## platinum monosulfide (PtS) (P42/mmc)
DFT (PBEsol) results
remark: without LO-TO splitting
highest-frequency Γ mode without LO–TO splitting: 476 cm⁻¹

## La4O (Pm-3m), -2.4% equibiaxial strain in (110)
r2SCAN+D4 results
mean atomic volume: 26.9 Å^3/atom